Simulation summary

With DFT-r2SCAN, we obtain for the (11-20) surface of FeCoPt (space group P-6m2) (8.2 Å film) a net spin moment of 1.79 μB/atom. Calculations on a (111) film of Ni6Zn2N (about 12 Å thick (on the ordered crystal's own axes), with Co for the outermost Ni) with DFT-r2SCAN yield a net spin moment of 0.39 μB/atom. Calculations on TlCrBF₆ (space group P1, #1) with DFT-r2SCAN yield a net spin moment of 0.44 μB/atom. Calculations on the (11-20) surface of Ce2O2S (space group P-3m1) (5.9 Å film) with DFT-HSE06 yield a net spin moment of 0.40 μB/atom. Calculations on Cu8Ti3 (space group C2/m) with DFT-PBEsol yield a net spin moment of 0.05 μB/atom. With DFT-HSE06, we obtain for the (100) surface of Ir4Ni5 (space group I4/mmm) (7.8 Å film) a net spin moment of 0.93 μB/atom. With HSE06+D3(BJ), we obtain for Cu₂MoBr₆ (space group R-3, #148) a net spin moment of 0.22 μB/atom. Calculations on CoAg (10-10) (space group P-3m1, #164) (7.0 Å thick layer) with DFT-HSE06 yield a net spin moment of 0.98 μB/atom.